Compound & Symmetry & Case & Theory & Remark & Result \\
\hline
CH$_3$O* ⟶ CH$_3$* + O* dissociation on the mixed Ru/Si-terminated (110) facet of RuSi (CsCl type) & - & - & RPBE//rev-vdW-DF2 & not checked against measurements & reaction energy (each species adsorbed separately) 0.13 eV \\
amorphous oxide with a metal composition of In:Ga:Zn = 4:2:3 & - & Ga atom (bonded to 4 O at 1.83 to 1.90 Å) (the higher in coupling of 2 such), defect-free, quenched sample 3 & r2SCAN & such values missed their lab check; a learned potential made the glass; the sign means little, as η is near 1 & quadrupole coupling C_Q of ⁷¹Ga 16.9 MHz; field-gradient asymmetry η 0.92 \\
4H-silicon carbide & - & F$_{\mathrm{C}}$-V$_{\mathrm{Si}}$ pair, on the hexagonal site of Si and the quasi-cubic site of C, net spin 2 μB at charge +1 and 1 μB at charge 0, in a metastable form at charge 0 & HSE06 & such energies were too low in their lab check & vertical emission energy if radiative (electron capture at charge +1) 1.03 eV; vertical photoionization energy (electron release from charge 0) 1.74 eV; vertical emission energy if radiative (hole capture at charge 0) 1.40 eV; vertical photoionization energy (hole release from charge +1) 2.11 eV \\
elementary step SiF$_2$CH$_3$* → CH$_3$* + SiF$_2$* on Si-terminated IrSi(011) (b < a < c setting) & - & - & r2SCAN+rVV10//rev-vdW-DF2 & not checked against measurements & reaction energy (each species adsorbed separately) -0.62 eV \\
bare MgO(100) & - & ligand transfer O* + SF4 → O-SF3* + F*, which hands F to a top Mg atom (originally bonded to 5 O), 1.41 nm² cell & rev-vdW-DF2//r2SCAN+rVV10 & not checked against measurements & activation barrier (from the adsorbed state) 0.62 eV; transition-state energy (relative to the separated reactants) -0.60 eV; reverse barrier 0.12 eV \\
monoclinic HfO2 & P21/c & vacancy of Hf next to interstitial H, charge -3 & r2SCAN & such values missed their lab check & initial-state O 1s binding-energy shift from the perfect crystal (one atom 3.0 Å from the defect's centre) -1.17 eV; initial-state O 1s binding-energy shift from the perfect crystal (mean over 2 atoms 3.3 Å from the defect's centre) -0.47 eV; initial-state O 1s binding-energy shift from the perfect crystal (one atom 3.8 Å from the defect's centre) -0.44 eV \\
NCCN* dissociation to CCN* + N* at the (10$\bar{1}$5) surface of ruthenium & - & - & rev-vdW-DF2 & not checked against measurements & reaction energy (each species adsorbed separately) -1.14 eV \\
aqueous cleavage of the Si-Si bond of SiF-Si across the dimer of a nine-atom cage cut from Si(100) and capped with H (a cluster model of silicon) by F⁻ & - & 3 further explicit waters, etchant at 1 mol/L, associative path & LC-ωPBE-D3(BJ)/SMD//B3LYP-D4 & this method missed its lab check; no saddle was found, so a constrained structure stands in for it & Gibbs energy of the second transition state relative to the separated reactants (Si-Si breaks, 25 °C) 57.5 kJ/mol; Gibbs energy of the third transition state relative to the separated reactants (Si-O forms, 25 °C) 58.7 kJ/mol \\
oxygen-deficient La-doped rutile TiO$_2$ (2 Ti-site La and 1 O vacancy in 8 f.u.) & - & lowest arrangement found, (001) film at 0% biaxial strain, space group P1, the ideal rutile cell's axes a ≤ b & PBEsol & not checked against measurements; the rutile cell is partly reconstructed; undoped rutile TiO2 comes out much too soft; includes local shifts around the defects & mean polar displacement of Ti along a 0.040 Å; mean polar displacement of Ti along b 0.031 Å; mean polar displacement of Ti along c 0.027 Å; ionic polarization from formal charges 6.1 μC/cm² \\
zinc-blende Ge$_{0.5}$Si$_{0.5}$ & F$\bar{4}$3m, cubic & La$_{\mathrm{Ge}}$, ordered model, charge -1, La relaxed off the site, like an interstitial beside a vacancy, no free-carrier scattering, 1e20 defects/cm³ & HSE06 (partly with r2SCAN force constants) + T-matrix and Boltzmann transport & the same calculation in r2SCAN missed its lab check on dopants that give free carriers; from a small supercell, whose images affect the defect strongly; the real, disordered material conducts heat much less well; rough, as an atom is too loosely held to be harmonic & mean phonon-defect scattering rate (0.5 THz) 0.22 ns⁻¹; mean phonon-defect scattering rate (1 THz) 150 ns⁻¹; mean phonon-defect scattering rate (1.5 THz) 180 ns⁻¹; mean phonon-defect scattering rate (2 THz) 170 ns⁻¹; mean phonon-defect scattering rate (3 THz) 160 ns⁻¹; mean phonon-defect scattering rate (4 THz) 140 ns⁻¹ \\
ZrO$_2$ in the polar orthorhombic Pca2_1 structure with Y replacing 6.25% and Ge replacing 3.12% of the cations, charge-balanced by vacancies on 1.56% of the O sites & - & stress-free, one quasi-random Zr29Y2GeO63 cell, single domain, axis 1 the long one and 3 along the polarization as counted from fluorite & PBEsol & not checked against measurements; functionals disagree widely & piezoelectric constant d33 -1.9 pm/V; piezoelectric constant d33,f of a clamped film (along c) -3.37 pm/V \\
TS2 structure for aqueous-phase Si–O scission of Si(OSiH$_3$)$_2$F-OSiH$_3$ (a molecular model of SiO$_2$) by the H$_2$F$_3$⁻ anion & - & 3 further explicit waters, etchant at 1 mol/L, associative path; at this point: Si-O breaks and 2 H transfers & B3LYP-D4/C-PCM & - & Si-O distance (bond to the leaving group) 2.289 Å; magnitude of the imaginary frequency 154 cm-1 \\